First-principles data

Compound, Case, Functional, Remark, Result
"free-standing wz-GaN(0001) (bulk space group P6_3mc, thickness of 6 cation layers)", "2×2 cell, with 3 × (NH2⁻ added on the positive face and H⁺ added on the negative face) per 35 Å² cell", one-shot HSE06 on r2SCAN+rVV10 orbitals and geometries, not checked against measurements; sensitive to the arrangement of H; the k-mesh can miss a band edge, "E_vac − E_CBM(bulk) at the positive polar face 3.08 eV; χ (bulk CBM, P⁻ surface) 1.66 eV"
"substrate-free Hf0.5Zr0.5O2 film with a thickness of 5 cation layers, cut parallel to the (100) plane of the polar Pca21 crystal", "polar axis c, Hf and Zr in alternate planes, bare", HSE06 on r2SCAN+rVV10 geometries, not checked against measurements; the k-mesh can miss a band edge, "E_vac − E_CBM(bulk) at the positive polar face 2.95 eV; χ (bulk CBM, P⁻ surface) 3.07 eV"
free-standing (101) slab of tetragonal (P42/nmc) ZrO2 with 5 cation layers, "indexed on a 3.6 × 3.6 × 5.2 Å cell, with 6 H2O taken up on each face per 45 Å² cell", one-shot HSE06 on r2SCAN+rVV10 orbitals and geometries, not checked against measurements; some molecules are loosely bound and turn easily; sensitive to the arrangement of H; the k-mesh can miss a band edge, "χ (bulk CBM, two-surface average) 0.72 eV"
"m-HfO2 (001) slab in vacuum (P21/c, 6 cation layers)", with 2 × (O added as a peroxide) on each face per 26 Å² cell, one-shot HSE06 on r2SCAN+rVV10 orbitals and geometries, not checked against measurements; the k-mesh can miss a band edge, "χ (bulk CBM, two-surface average) 3.88 eV"
a free-standing (0001) film of 6 cation layers cut from wurtzite (P63mc) AlN, "2×2 cell, with 3 × (Cl⁻ added on the positive face and H⁺ added on the negative face) per 33 Å² cell", HSE06 on r2SCAN+rVV10 geometries, not checked against measurements; sensitive to the arrangement of H; the k-mesh can miss a band edge, "E_vac − E_CBM(bulk) at the positive polar face 3.65 eV; χ (bulk CBM, P⁻ surface) -0.90 eV"
freestanding (110)-oriented rutile TiO2 (P42/mnm) film 4 cation layers thick, "at -2% biaxial strain, bare", r2SCAN+rVV10, not checked against measurements; the k-mesh can miss a band edge, "χ (bulk CBM, two-surface average) 5.43 eV"
"freestanding (001)-oriented film of SnO2 in the α-PbO2 structure (Pbcn, 4 cation layers thick)", "indexed on a 4.7 × 5.7 × 5.2 Å cell, bare", r2SCAN+rVV10, not checked against measurements; it may have no barrier to the lower form; only metastable; the k-mesh can miss a band edge, "EEA from the bulk CB edge on the high-vacuum-level side of the film 6.39 eV; electron affinity (EA) based on the bulk conduction band edge, on the side where the vacuum level is lower 6.20 eV"